{"formula": "Pca2_1 HfO₂:V with 12.5% V and 3.12% charge-compensating vacancies, both on the cation sublattice", "case": "σ = 0, one Hf₂₇V₄O₆₄ SQS supercell, coherent polarization reversal with polar/spacer layer exchange", "xc": "r2SCAN+rVV10", "mean travel of the anions relative to the cations [Å]": 0.484, "effective charge of an anion over its travel [e]": -1.91}
{"formula": "self-trapped holes (a peroxide at charge +2) in amorphous In-Ga-Zn oxide (In:Ga:Zn = 1:3:6)", "case": "on atoms within a few Å of an O site at the top of the valence band, originally bonded to Ga at 1.86 Å, Zn at 1.92 Å, In at 2.11 Å", "xc": "HSE06", "remark": "a learned potential made the glass; not checked against measurements, and a related check on crystals missed; a single hole may be bound too weakly; one site in one model; a lower form of another sort isn't counted", "transition level below conduction band (+2/+1) [eV]": 2.00, "transition level below conduction band (+1/0) [eV]": 2.30, "transition level above valence band (+2/+1) [eV]": 0.65, "transition level above valence band (+1/0) [eV]": 0.35}